DFT results

InNbO₃ (R3m) was studied in DD-RSH-CAM with spin-orbit coupling, where its computed energy gap equals 1.41 eV. Y₂Sc₃Se₅ (R3̄m) was studied in r²SCAN, where its ΔEf equals -1.88 eV atom⁻¹. Cs₄Al₂O₄(O₂) (C2) was studied in r2SCAN0, where its εs equals 9.2. BaSrBiI (R3m) (temperature: 900, bands: hse06, carriers: electrons, doping: 19) was studied in strained cells' levels (r2SCAN, without spin-orbit coupling), where its conduction-band deformation potential equals 3.1 eV.